Simulation summary

formula & symmetry & system & functional & remark & result & observed \\
\hline
MgCdSSe(11-20) surface & R3m, rhombohedral & 8.4 Å film & revPBE+D3(BJ) & doubtful: it includes the strain energy of another functional's geometry & surface energy 0.64 J/m2 & - \\
Al4SbAs3 & P-43m & - & PBE0@PBE & - & theoretical widest gap near the Fermi level 1.947 eV; theoretical gap between filled and empty levels 1.947 eV & - \\
La5Bi3 & P63/mcm & neutral La interstitial, 32-atom cell & PBE & - & largest shift of a host atom 2.706 Å & - \\
AlPt & P4/mmm, tetragonal & - & MACE-MPA-0 (machine-learned potential) & - & volume 14.7 Å³/atom & - \\
caesium iodide (CsI) & - & (110) surface slab, about 10 Å thick, with Tl for the outermost Cs & PBE & - & electron affinity 3.83 eV & - \\
rutile tin(IV) oxide(100) surface & - & 7.1 Å film & HSEsol & - & theoretical smallest direct gap 3.306 eV & bulk SnO2 (tetragonal, P42/mnm): band gap 3.6 eV \\
rock-salt HfC & Fm-3m & (110) surface, 6.6 Å film & PBE & - & surface energy 3.44 J/m2 & HfC (phase not stated): mean surface energy 1.825 J/m² (1773 K, multiphase equilibrium) \\
BiSbSe2Te & R3m, rhombohedral & 2D slab, 3 layers & TPSS & - & ionization energy 5.30 eV & - \\